Simulation summary

model of the nitrided Si(001)–SiO2 interface, Si atom (bonded to 3 O at 1.61 to 1.63 Å and 1 Se at 2.22 Å; bonded to the added Se; 1.7 Å into the amorphous SiO2 from the interface) at an N dangling bond (backed by two Si) with Se in place of the N (charge 0; 2.1 Å into the amorphous SiO2 from the interface) in a stack / HSE06 ΔSCF (remark: atoms' shifts narrowly missed their lab check; one small model of the interface; the frozen core made Si's shifts 12% too large in test molecules; includes this model's interface dipole) / core-level Si 2p binding-energy shift (relative to the mean line inside the Si without the defect) 3.35 eV
diamond cubic Si, Ge_i center, charge 0, atom: Si with 6 Si at 2.32 to 2.95 Å and 1 Ge at 2.45 Å, part of the defect / HSE06 ΔSCF on r2SCAN geometries (remark: such values missed their lab check; one k-point can split like atoms by about 0.3 eV; the frozen core may make Si's shifts 10 to 20% too large) / core-level Si 2p binding-energy shift (relative to the perfect crystal) -0.06 eV
SiO2 on the basal planes of 4H-SiC, Si atom (bonded to 4 C at 1.81 to 1.92 Å; bonded to the added C; 3.0 Å into the 4H-SiC from the interface at the Si face (0001) of 4H-SiC) at interstitial C (charge -1; spin moment 1 μB; 3.1 Å into the 4H-SiC from the interface at the Si face (0001) of 4H-SiC) in a stack / PBEsol ΔSCF on HSE06 geometries (remark: atoms' shifts narrowly missed their lab check; one small model of the interface; the mean of any spin-split line; the frozen core made Si's shifts 12% too large in test molecules) / core-level Si 2p binding-energy shift (relative to the same atom without the defect) -0.56 eV